The reaction N-SiH2Cl* + H → N-SiH2* + HCl (ligand's removal by a hydrogen atom; following N-H* + SiH2Cl2 → N-SiH2Cl* + HCl; the grafted Si is bonded to one NH of the surface) on β-Si$_3$N$_4$(0001) surface with 6.0 NH$_2$/nm² and 6.0 NH/nm² (in-plane supercell area 1.50 nm²) was studied in ωB97M-V//r2SCAN+rVV10 with a CCSD(T) cluster correction (remark: not checked against measurements), where its adsorption energy before reaction (negative if bound) equals -0.03 eV, its reaction energy (from the separated reactants to the separated products) equals 0.44 eV, its reaction energy (from the separated reactants to the adsorbed products, before desorption) equals 0.31 eV and its desorption energy of the gaseous product equals 0.13 eV.